| compound | space group | theory | result |
|---|---|---|---|
| Na2Ge3P3 | C2/m | r²SCAN with spin–orbit coupling | valence spin splitting 0.00 meV; valence spin splitting coefficient α 0.00 eV Å; conduction spin splitting 0.00 meV; conduction spin splitting coefficient α 0.00 eV Å |
| SnZnSr2S5 | Cmc21 | r²SCAN with spin–orbit coupling | valence spin splitting 0.00 meV; conduction spin splitting 0.00 meV |
| ThBaK2O4 | P2/m | r²SCAN with spin–orbit coupling | valence spin splitting 0.00 meV; valence spin splitting coefficient α 0.00 eV Å; conduction spin splitting 0.00 meV; conduction spin splitting coefficient α 0.00 eV Å |
| C2H10N2O6P2Zn2 | P21/c | r²SCAN with spin–orbit coupling | valence spin splitting 0.00 meV; valence spin splitting coefficient α 0.00 eV Å; conduction spin splitting 0.00 meV; conduction spin splitting coefficient α 0.00 eV Å |